Calculated properties

HfO2/SiO2 on Si(110), Hf atom (bonded to 7 O at 2.04 to 2.67 Å; 3.4 Å from the defect's centre; 2.3 Å into the amorphous HfO2 from the SiO2/HfO2 interface nearest the channel's upper face) at an O vacancy (charge +2; 3.5 Å into the amorphous HfO2 from the SiO2/HfO2 interface nearest the channel's upper face) in a stack / PBEsol ΔSCF on HSE06 geometries (remark: atoms' shifts narrowly missed their lab check; one small model of the interface; includes a wider rearrangement of the stack; atoms move off their sites; the defect has rebonded away from its first site; without the defect, a final state kept from drawing electrons into an empty level; a final state kept from drawing electrons into an empty level; the frozen core made Hf's shifts 21% too large in test molecules) / ΔE_B(Hf 4f) relative to the same atom in the defect-free system 0.63 eV / initial-state term of ΔE_B(Hf 4f) relative to the same atom in the defect-free model 0.76 eV / ΔE_B^final(Hf 4f), screening term only, vs. the same atom without the defect -0.13 eV
m-phase HfO2(001) on an amorphous SiO2 layer, Hf atom (bonded to 6 O at 1.93 to 2.23 Å and 1 H at 2.10 Å; bonded to the added H; 1.3 Å into the monoclinic HfO2 from the interface) at interstitial H (charge -1; 0.5 Å into the amorphous SiO2 from the interface) in a stack / r²SCAN ΔSCF on HSE06 geometries (remark: atoms' shifts narrowly missed their lab check; one small model of the interface; the frozen core made Hf's shifts 21% too large in test molecules) / Hf 4f XPS chemical shift from the mean line inside the monoclinic HfO2 layer of the defect-free stack -0.47 eV
A-type lanthana, defect pair of a Hf-for-La substitution and the H interstitial, charge +2, on the O site with 4 La at 2.37 to 2.45 Å, atom: Hf with 5 O at 2.01 to 2.12 Å and 1 H at 2.51 Å, part of the defect / r²SCAN ΔSCF (remark: such values missed their lab check, which had only other elements; the frozen core may make Hf's shifts 10 to 20% too large) / Hf 4f binding energy minus that of hafnium substituting for lanthanum in charge state +1 -0.01 eV / Hf 4f BE shift due to initial-state effects, relative to the Hf-on-La defect at q = +1 -0.05 eV / final-state contribution to the Hf 4f core-level shift relative to Hf on the La site in charge state +1 0.04 eV
amorphous InGa3Zn2O8 with an amorphous HfO2 overlayer, Hf atom (bonded to 1 F at 1.95 Å and 5 O at 1.98 to 2.40 Å; bonded to the added F; 0.6 Å into the amorphous HfO2 from the interface) at an O vacancy with added 2 F (charge 0; 1.4 Å into the amorphous InGa3Zn2O8 from the interface) in a stack / HSE06 ΔSCF (remark: atoms' shifts narrowly missed their lab check; one small model of the interface; includes a wider rearrangement of the stack; the frozen core made Hf's shifts 21% too large in test molecules) / ΔE_B(Hf 4f) relative to the same atom in the defect-free system -0.38 eV
a-HfO2/1L-WSe2 heterostructure, Hf atom (bonded to 6 O at 1.97 to 2.48 Å; 4.8 Å from the defect's centre; 3.5 Å into the amorphous HfO2 from the interface) at an O vacancy with added H (charge +3; 0.9 Å into the amorphous HfO2 from the interface) in a stack / r²SCAN ΔSCF on HSE06+D3(BJ) geometries (remark: atoms' shifts narrowly missed their lab check; one small model of the interface; includes a wider rearrangement of the stack; an unsure alignment; atoms move off their sites; the passivant doesn't stay bonded at the defect; the frozen core made Hf's shifts 21% too large in test molecules) / Hf 4f core-level shift with respect to the mean binding energy in the interior of a-HfO2 without the defect 0.44 eV